Calculated properties

Ge4Zn2O4BrCl3 [P1] | r²SCAN+rVV10 (remark: doubtful) | directionally averaged hole effective mass (harmonic mean): 1.374 mₑ
trigonal Cu2CaSrAs2 [P-3m1, #164] | r2SCAN meta-GGA (remark: doubtful: the gap is so narrow that the bands may be crossed or inverted) | calculated lowest direct band-gap energy E_dir: 0.721 eV
tetragonal YBaF5 [P4/mmm, #123], neutral vacant Ba site, 28-atom cell, from the pure elements | MACE-MPA-0+D3(BJ) (machine-learned potential) | E_f: 12.68 eV
rhombohedral Zn6CuPtBa2 [R-3m, #166], (11-20) slab, 9.9 Å film | r2SCAN meta-GGA | γ_surf: 0.85 J/m^2
BaS3 [Aea2], (100) surface, 6.8 Å film | DFT-LDA | electron affinity (EA): 3.62 eV
tetragonal Ta2VHfGe2 [I4mm, #107] | DFT (PBEsol) | elastic modulus C33: 328.0 GPa | elastic modulus C44: 34.16 GPa | Poisson's ratio (Hill): 0.395
monoclinic BiSn3In [P2_1/m, #11] | r2SCAN meta-GGA | D(E) averaged from about 0.2 eV below to about 0.2 eV above EF: 0.498 states/eV per atom
trigonal Sn3As2Se6 [P-3, #147], Pb atom occupying a Sn lattice site (6-fold site), 1 in 9 | MS-PBEl (remark: doubtful: it includes the strain energy of another functional's geometry) | energy of substitution: -0.36 eV
trigonal Al3NiPt [P3m1, #156], Ir atom occupying a Pt lattice site, 1 in 6 | r2SCAN meta-GGA | energy of substitution: 0.35 eV
rock-salt niobium monocarbide | r²SCAN+SOC | D(E) averaged from about 0.4 eV below to about 0.4 eV above EF: 0.354 states/eV per atom
wurtz-stannite HgCu2SiS4, C atom occupying a S lattice site (site 3 of 3), 12.5% C | HSE06 hybrid DFT | cell parameter a: 7.655 Å | unit cell dimension b: 6.611 Å | lattice parameter c: 5.978 Å | average bond length at the dopant site (4 nearest neighbors): 1.947 Å | relative change in volume per atom: -3.498 %
Ti3Ir2Pt [P4/mmm], (101) surface, 11.1 Å film | SOGGA | E_vac − EF: 4.23 eV